Calculations on Au atom adsorbed on the surface of a freestanding 1T-SnSe2 monolayer with dielectric-dependent range-separated hybrid r²SCAN yield a most stable charge with Fermi level in mid gap of 1 e, a highest stable charge of 1 e and a lowest stable charge of -1 e.

With HSE06, we obtain for Mn_W+V_S defect complex in free-standing 2H-WS2 single layer a most stable charge with Fermi level in mid gap of 0.00 e, a highest stable charge of 1 e and a lowest stable charge of -1 e.

Calculations on S adsorbed on free-standing single-layer 2H-MoS2 with HSE06 yield a most stable charge with Fermi level in mid gap of 0.00 e and an only stable charge of 0.00 e.

Calculations on Ti on S's site in free-standing monolayer 1T-SnS2 with rev-vdW-DF2 (remark: a further charge may be stable) yield a most stable charge with Fermi level in mid gap of 1 e.

With HSE06, we obtain for hydrogen atom replacing sulfur in a free-standing 1T-PtS2 monolayer a most stable charge with Fermi level in mid gap of 0.00 e, a highest stable charge of 1 e and a lowest stable charge of -1 e.

With rev-vdW-DF2, we obtain for Cu substitutional at the Se site of freestanding single-layer 2H-MoSe2 a most stable charge with Fermi level in mid gap of 0.00 e.

Calculations on Ti on Mo's site in free-standing monolayer 2H-MoTe2 with rev-vdW-DF2 yield a most stable charge with Fermi level in mid gap of -1 e.

Calculations on free-standing hexagonal BN monolayer with one B atom replaced by Pb with r²SCAN+rVV10 yield a most stable charge with Fermi level in mid gap of -1 e.

With dielectric-dependent range-separated hybrid r²SCAN, we obtain for free-standing GaSe monolayer with S at the Se site a most stable charge with Fermi level in mid gap of 0.00 e and an only stable charge of 0.00 e.

Calculations on molybdenum adatom on free-standing single-layer phosphorene with r²SCAN+rVV10 yield a most stable charge with Fermi level in mid gap of 0.00 e.

With r²SCAN+rVV10, we obtain for Au on S's site in free-standing monolayer 1T-HfS2 a most stable charge with Fermi level in mid gap of 1 e.

Calculations on platinum vacancy in free-standing single-layer 1T-PtSe2 with dielectric-dependent range-separated hybrid r²SCAN yield a most stable charge with Fermi level in mid gap of 0.00 e, a highest stable charge of 1 e and a lowest stable charge of -1 e.

Calculations on Mo adsorbed on free-standing single-layer 2H-WSe2 with dielectric-dependent range-separated hybrid r²SCAN yield a most stable charge with Fermi level in mid gap of 0.00 e, a highest stable charge of 1 e and a lowest stable charge of 0.00 e.

With dielectric-dependent range-separated hybrid r²SCAN, we obtain for a single sodium atom adsorbed on a suspended InSe monolayer (remark: a charge is only barely stable) a most stable charge with Fermi level in mid gap of 1 e, a highest stable charge of 1 e and a lowest stable charge of -1 e.

With dielectric-dependent range-separated hybrid r²SCAN, we obtain for 2H-WTe2 (monolayer, free-standing), defect: V_Te a most stable charge with Fermi level in mid gap of 0.00 e, a highest stable charge of 0.00 e and a lowest stable charge of -1 e.

With r²SCAN+rVV10, we obtain for Sn on Hf's site in free-standing monolayer 1T-HfSe2 a most stable charge with Fermi level in mid gap of 0.00 e.

With HSE06, we obtain for Se_Pd in free-standing monolayer penta-PdSe2 a most stable charge with Fermi level in mid gap of 0.00 e and an only stable charge of 0.00 e.

With rev-vdW-DF2, we obtain for interstitial Ga inside the layer in free-standing monolayer GaTe a most stable charge with Fermi level in mid gap of 1 e.